DFT results

With DFT (r2SCAN), we obtain for Sr2Pd4InGa3 (P-4m2, tetragonal) (remark: metallic, and in good metals electrons carry most of the heat) a B/G of 4.16, a vl of 3.87 km s⁻¹, a S-wave velocity VS of 1.65 km s⁻¹, a Debye sound velocity vD of 1.87 km s⁻¹, a Debye temperature TD of 202 K and a minimal lattice thermal conductivity (k_min) of 0.53 W/(m K).
Calculations on InSb2S4Cl (C2/m) with r²SCAN+rVV10 yield a B/G of 1.89, a vl of 3.67 km s⁻¹, a S-wave velocity VS of 2.04 km s⁻¹, a Debye sound velocity vD of 2.28 km s⁻¹, a Debye temperature TD of 234 K and a minimal lattice thermal conductivity (k_min) of 0.51 W/(m K).
With DFT (r2SCAN), we obtain for Pt6Zn5In (Immm) (remark: metallic, and in good metals electrons carry most of the heat) a B/G of 2.72, a vl of 4.32 km s⁻¹, a S-wave velocity VS of 2.15 km s⁻¹, a Debye sound velocity vD of 2.41 km s⁻¹, a Debye temperature TD of 292 K and a minimal lattice thermal conductivity (k_min) of 0.80 W/(m K).
With DFT (r2SCAN), we obtain for Sr2RhPtSn4 (Amm2, orthorhombic) (remark: metallic, and in good metals electrons carry most of the heat) a B/G of 2.17, a vl of 3.55 km s⁻¹, a S-wave velocity VS of 1.90 km s⁻¹, a Debye sound velocity vD of 2.12 km s⁻¹, a Debye temperature TD of 216 K and a minimal lattice thermal conductivity (k_min) of 0.48 W/(m K).
Calculations on CrV5(PO4)6 (P1, triclinic) with r²SCAN+U yield a B/G of 3.11, a vl of 8.21 km s⁻¹, a S-wave velocity VS of 3.90 km s⁻¹, a Debye sound velocity vD of 4.38 km s⁻¹, a Debye temperature TD of 573 K and a minimal lattice thermal conductivity (k_min) of 1.7 W/(m K).
Calculations on Sr2Zn4AlSi3 (P-4m2, tetragonal) with DFT (r2SCAN) (remark: metallic, and in good metals electrons carry most of the heat) yield a B/G of 1.58, a vl of 5.20 km s⁻¹, a S-wave velocity VS of 3.05 km s⁻¹, a Debye sound velocity vD of 3.38 km s⁻¹, a Debye temperature TD of 375 K and a minimal lattice thermal conductivity (k_min) of 0.88 W/(m K).
With DFT (r2SCAN), we obtain for LaNi5P2 (Immm, orthorhombic) (remark: metallic, and in good metals electrons carry most of the heat) a B/G of 2.73, a vl of 5.50 km s⁻¹, a S-wave velocity VS of 2.73 km s⁻¹, a Debye sound velocity vD of 3.06 km s⁻¹, a Debye temperature TD of 383 K and a minimal lattice thermal conductivity (k_min) of 1.1 W/(m K).
Calculations on Li2VO(SO4)2 (I4cm, tetragonal) with r²SCAN+U yield a B/G of 1.72, a vl of 5.54 km s⁻¹, a S-wave velocity VS of 3.17 km s⁻¹, a Debye sound velocity vD of 3.53 km s⁻¹, a Debye temperature TD of 457 K and a minimal lattice thermal conductivity (k_min) of 1.3 W/(m K).
Calculations on Y2Ni12Si7 (P-6) with DFT (r2SCAN) (remark: metallic, and in good metals electrons carry most of the heat) yield a B/G of 2.59, a vl of 6.31 km s⁻¹, a S-wave velocity VS of 3.19 km s⁻¹, a Debye sound velocity vD of 3.58 km s⁻¹, a Debye temperature TD of 458 K and a minimal lattice thermal conductivity (k_min) of 1.3 W/(m K).
With r²SCAN+U, we obtain for BaCo2Sn2O7 (C2/m, monoclinic) a B/G of 1.97, a vl of 6.32 km s⁻¹, a S-wave velocity VS of 3.48 km s⁻¹, a Debye sound velocity vD of 3.88 km s⁻¹, a Debye temperature TD of 498 K and a minimal lattice thermal conductivity (k_min) of 1.4 W/(m K).
With DFT (r2SCAN), we obtain for Zr5AgIn4 (P4/mmm) (remark: metallic, and in good metals electrons carry most of the heat) a B/G of 1.99, a vl of 4.65 km s⁻¹, a S-wave velocity VS of 2.55 km s⁻¹, a Debye sound velocity vD of 2.85 km s⁻¹, a Debye temperature TD of 305 K and a minimal lattice thermal conductivity (k_min) of 0.70 W/(m K).
With DFT (r2SCAN), we obtain for Mg5Rh6Zn (Immm, orthorhombic) (remark: metallic, and in good metals electrons carry most of the heat) a B/G of 2.00, a vl of 5.44 km s⁻¹, a S-wave velocity VS of 2.98 km s⁻¹, a Debye sound velocity vD of 3.32 km s⁻¹, a Debye temperature TD of 406 K and a minimal lattice thermal conductivity (k_min) of 1.1 W/(m K).